[rev-vdW-DF2] parallel bilayer HfS2, AbC AbC → AbC BcA sliding, registry given bottom first, anions in caps (remark: not checked against measurements): peak interlayer shear stress (out of AbC AbC stacking) = 482 MPa